We ran r2SCAN meta-GGA on WCr4 in No. 87 and found that its mean atomic volume is 13.3 A^3/atom.